Simulation summary

Within PBEsol+DMFT at 600 K with a fixed double counting, paramagnetic, YCoNi (Imma, No. 74) is found to have a paramagnet's gap by DMFT of 0.0 eV, a mass enhancement by DMFT of 1.64, an electronic heat capacity coefficient γ by DMFT, per formula unit of 15.3 mJ/(mol K²), a largest instantaneous local moment along one axis by DMFT of 1.51 μB and a paramagnet's largest lasting local moment along one axis by DMFT of 0.48 μB.